Compound & Symmetry & System & Functional & Remark & Result \\
\hline
ordered In$_{0.375}$Ga$_{0.375}$Al$_{0.25}$As & P3m1, No. 156 & +1.2% biaxial strain parallel to (0001) & PBE & - & average volume per atom 26 Å^3/atom \\
LiAuTe$_{4}$ & P2/c, No. 13 & fixed AuAgTe$_{4}$ cell & r2SCAN & doubtful: the k-points may have missed a band edge, or a crossing of bands & computed minimum direct energy gap 0.672 eV \\